Computed values

GGA-PBEsol gives Hf3InN4 (Pm-3m) a density of states within about 0.4 eV of the Fermi level of 0.274 states/eV per atom.

r2SCAN+D3(BJ) gives Be2IBr3 (Cm) a static dielectric constant of 4.1.